[r2SCAN meta-GGA] In3BP2Sb2 (Pm): average B-site bond length (4 nearest neighbors) = 2.043 Å